Calculated properties

formula	symmetry	theory	remark	alloy formation enthalpy from the I4̄ parent compounds Na₂CdSnS₄ and Na₂CdSnSe₄ [meV atom⁻¹]
CdNa₂S₂Se₂Sn	C2, #5	r2SCAN+D3(BJ)	doubtful: it includes the strain energy of another functional's geometry	1.325